[r2SCAN meta-GGA] (1 0 1) TaSn2 surface in I4/mcm, 4.3 Å thick (remark: doubtful: the cells may differ in a second way, such as a distortion that only some of them made, so their differences needn't come from the stated change): vacuum work function = 4.40 eV
[DFT (PBEsol)] (1 1 0) Ba2ZnIn surface in Fm-3m, 5.8 Å thick: vacuum work function = 2.50 eV
[rev-vdW-DF2] SrCaAuAg, (110) film, about 8 Å thick, with Cu for the outermost Ag: vacuum work function = 2.78 eV
[DFT (PBEsol)] Co3NiAl3 in R3m, (11-20) surface, 6.6 Å film: vacuum work function = 4.30 eV
[r2SCAN+SOC] (1 0 1) La4Sc surface in I4/mmm, 10.7 Å thick: vacuum work function = 2.87 eV
[r2SCAN+SOC] Cu5GaAl2 in I4/mmm, (100) surface, 10.5 Å film: vacuum work function = 4.77 eV
[r2SCAN meta-GGA] barium cobaltite (BaCoO3) in Cmcm, (1 0 0) facet, 8.5 Å thick: vacuum work function = 4.78 eV
[r2SCAN meta-GGA] PdGaAl in I4mm, (100) surface, 10.0 Å film: vacuum work function = 4.48 eV